{"formula": "C10H14B2Cl4CuN2O4", "sg": "P-1", "xc": "r2SCAN+rVV10", "theoretical electronic band gap [eV]": 1.3}